KRb3Sr4Bi3As (I4mm) was studied in DFT-r2SCAN, where its electron effective mass m* equals 0.20 m_0.
Within MVS, Cs2SiCl6 (Fm-3m) is found to have an electron effective mass m* of 0.76 m_0.
Within r²SCAN+SOC, CuKS (Pnma, orthorhombic) is found to have an electron effective mass m* of 0.51 m_0.
La₂NaS₆Ta (R3, rhombohedral) was studied in AM05 (remark: doubtful), where its electron effective mass m* equals 1.66 m_0.
Within DFT-PBEsol, ordered BeSiAs₀.₅P₁.₅ (C2, monoclinic) is found to have an electron effective mass m* of 0.32 m_0.
Within DFT-HSE06, CsRbLi2S2 (P4mm) is found to have an electron effective mass m* of 0.35 m_0.
Within DFT-r2SCAN, ZrSeS4 (P2/m) is found to have an electron effective mass m* of 0.23 m_0.
Within r²SCAN+D3(BJ), ordered Ba₁.₅Sr₁.₅BPO₃ (P-6m2, hexagonal) is found to have an electron effective mass m* of 0.98 m_0.
Br₄Cl₂InRbSn (C2, monoclinic) was studied in optPBE-vdW, where its electron effective mass m* equals 0.89 m_0.
Within PBEsol+U, BaBiO₆P (P312, trigonal) is found to have an electron effective mass m* of 0.47 m_0.
ordered Mg₀.₂₅Cd₀.₅Zn₀.₂₅Te (Pmm2, orthorhombic) was studied in r²SCAN-L, where its electron effective mass m* equals 0.13 m_0.
Within DFT-PBEsol, LuO₄Sb (Cmmm, orthorhombic) is found to have an electron effective mass m* of 0.26 m_0.
CaOTeZn (P6₃mc, hexagonal) was studied in DFT-r2SCAN, where its electron effective mass m* equals 0.27 m_0.
Within DFT (LDA), As₄Mg₅Sr (P-3m1, trigonal) is found to have an electron effective mass m* of 0.38 m_0.
Rb2CdFCl3 (Immm) was studied in DFT-PBEsol, where its electron effective mass m* equals 0.46 m_0.
ordered TlCl₀.₄Br₀.₆ (C2/m, monoclinic) was studied in BEEF-vdW (remark: doubtful), where its electron effective mass m* equals 0.39 m_0.
Within DFT-PBEsol, ordered CaZn₀.₂₅Hg₀.₇₅As (P1, triclinic) (remark: doubtful: the gap is so narrow that the bands may be inverted) is found to have an electron effective mass m* of 0.22 m_0.
ordered In₀.₆Ga₀.₂Al₀.₂Sb (R3m, rhombohedral) was studied in DFT-HSE06, where its electron effective mass m* equals 0.03 m_0.
BaLi₂SeSiTe₃ (Cm, monoclinic) was studied in vdW-DF2, where its electron effective mass m* equals 0.40 m_0.
Within r²SCAN+rVV10, Li5InO4 (P2/m) is found to have an electron effective mass m* of 0.52 m_0.
Ga₅In₂P₇ (R3m, rhombohedral) was studied in DFT-r2SCAN, where its electron effective mass m* equals 0.15 m_0.
As₂BeK₃Rb (R3m, rhombohedral) was studied in r²SCAN+D3(BJ), where its electron effective mass m* equals 0.29 m_0.
Within DFT-HSE06, ordered Ga₀.₇₅Al₀.₂₅As₀.₇₅Sb₀.₂₅ (R3m, rhombohedral) is found to have an electron effective mass m* of 0.07 m_0.
Ag₂Cl₆NaTl (R3, rhombohedral) was studied in DFT-r2SCAN, where its electron effective mass m* equals 0.58 m_0.